Simulation summary

| Compound | Space group | Case | Theory | Remark | Result |
|---|---|---|---|---|---|
| Nb3VO8 | Cmmm, #65 | - | r²SCAN | not the ground state | longest distance from O to its first shell of neighbours 2.094 Å |
| HfZr2TiO8 | Pmm2 | at 6 GPa | PBEsol | - | longest distance from O to its first shell of neighbours 2.595 Å; change in volume -2.185 % |
| TiIr3O8 | C2/m | +1.2% uniaxial strain along [010] | PBEsol | - | longest distance from O to its first shell of neighbours 2.018 Å; mean transverse strain -0.469 % |
| OI-hafnium(IV) oxide | - | biaxial ε∥ = -0.8%, (001) plane | PBEsol | - | longest distance from O to its first shell of neighbours 2.201 Å; strain normal to the (001) plane 0.578 % |
| post-perovskite calcium iridate | - | biaxial ε∥ = +1.6%, (001) plane | PBEsol | - | longest distance from O to its first shell of neighbours 2.050 Å; strain normal to the (001) plane -0.922 % |
| RuIrO4 | P2_1/c, #14 | biaxial ε∥ = -1.5%, (001) plane | r²SCAN | - | longest distance from O to its first shell of neighbours 2.002 Å; strain normal to the (001) plane 1.388 % |
| yavapaiite-type BaMoP2O8 | - | biaxial ε∥ = +0.8%, (001) plane | PBEsol | - | longest distance from O to its first shell of neighbours 1.565 Å; strain normal to the (001) plane -0.667 % |
| liberite (lithium beryllium silicate) | - | +2.25% [010] uniaxial strain | PBEsol | - | longest distance from O to its first shell of neighbours 1.675 Å; mean transverse strain -0.558 % |
| Pb4Zr2Sb2O13 | Imm2, #44 | -3.6% [100] uniaxial strain | r²SCAN | - | longest distance from O to its first shell of neighbours 2.321 Å; mean transverse strain 1.049 % |
| Ga2Al2GeO8 | C2/m | -2.4% uniaxial strain along [001] | PBE | - | longest distance from O to its first shell of neighbours 1.956 Å; mean transverse strain 0.706 % |
| LaVO3 | Pnma | +1% biaxial strain in the (001) plane | PBE | - | longest distance from O to its first shell of neighbours 2.037 Å; strain normal to the (001) plane -0.954 % |
| TaNbO5 | Pmc2_1, #26 | -4.5% [100] uniaxial strain | PBEsol | - | longest distance from O to its first shell of neighbours 2.144 Å; mean transverse strain 1.017 % |
| TiVO4 | Cmmm, #65 | biaxial ε∥ = +1%, (001) plane | PBE | - | longest distance from O to its first shell of neighbours 2.047 Å; strain normal to the (001) plane -0.568 % |
| YLiS2O8 | Amm2 | at 10 GPa | LDA | - | longest distance from O to its first shell of neighbours 1.487 Å; change in volume -9.097 % |
| Sr2HfTiO6 | Amm2, #38 | -2% [010] uniaxial strain | PBE | - | longest distance from O to its first shell of neighbours 2.091 Å; mean transverse strain 0.503 % |
| CdSnSiGeO7 | P1, #1 | - | PBE | - | longest distance from O to its first shell of neighbours 1.784 Å |
| WMoO6 | P2_1/m, #11 | biaxial ε∥ = +1.5%, (001) plane | rev-vdW-DF2 | - | longest distance from O to its first shell of neighbours 2.099 Å; strain normal to the (001) plane -2.197 % |
| SnSiO4 | Cmmm, #65 | biaxial ε∥ = +1%, (010) plane | PBEsol | - | longest distance from O to its first shell of neighbours 2.271 Å; strain normal to the (010) plane -0.222 % |
| zirconium titanate (ZrTiO4) | Cm, #8 | -1.6% [010] uniaxial strain | PBEsol | - | longest distance from O to its first shell of neighbours 2.290 Å; mean transverse strain 0.445 % |
| SiGe3O8 | C2, #5 | +3% [100] uniaxial strain | PBEsol | - | longest distance from O to its first shell of neighbours 1.758 Å; mean transverse strain -0.483 % |
| NaH4N3C3O4 | P-1, #2 | -1% [001] uniaxial strain | PBE+D3(BJ) | - | longest distance from O to its first shell of neighbours 1.258 Å; mean transverse strain 0.382 % |
| GeSi2O6 | C222 | +1.6% uniaxial strain along [001] | PBE | - | longest distance from O to its first shell of neighbours 1.746 Å; mean transverse strain -0.679 % |
| Sb3InO4Se2 | Amm2, #38 | P = 4 GPa | PBEsol | - | longest distance from O to its first shell of neighbours 2.610 Å; change in volume -4.751 % |
| Sc2Cd3SnO8 | Cm | +1% uniaxial strain along [001] | r²SCAN | - | longest distance from O to its first shell of neighbours 2.377 Å; mean transverse strain -0.362 % |
| TiV2NbO8 | Pmmm | -1.6% uniaxial strain along [100] | PBE | - | longest distance from O to its first shell of neighbours 2.013 Å; mean transverse strain 0.510 % |
| Zr4O7Te | Pmm2, #25 | +1.2% [010] uniaxial strain | PBEsol | - | longest distance from O to its first shell of neighbours 2.241 Å; mean transverse strain -0.202 % |
| MgSnO2 | Pm | at 2.5 GPa | PBE+D3(BJ) | - | longest distance from O to its first shell of neighbours 2.302 Å; change in volume -5.550 % |
| silver iron oxide (AgFeO2) | Cmcm, #63 | +2% [100] uniaxial strain | PBE | - | longest distance from O to its first shell of neighbours 2.100 Å; mean transverse strain -0.469 % |
| HfZrO4 | Pmmn | +1.6% biaxial strain in the (001) plane | PBE | - | longest distance from O to its first shell of neighbours 2.092 Å; strain normal to the (001) plane -0.597 % |
| PIN (Pb2InNbO6) | Amm2, #38 | biaxial ε∥ = +1%, (100) plane | PBE | - | longest distance from O to its first shell of neighbours 2.701 Å; strain normal to the (100) plane -0.726 % |
| In2GeSiO7 | Cm, #8 | biaxial ε∥ = -1%, (010) plane | PBEsol | - | longest distance from O to its first shell of neighbours 1.763 Å; strain normal to the (010) plane 1.169 % |
| silicon(IV) oxide (SiO2) | Fddd, #70 | -0.5% [100] uniaxial strain | PBEsol | - | longest distance from O to its first shell of neighbours 1.626 Å; mean transverse strain 0.155 % |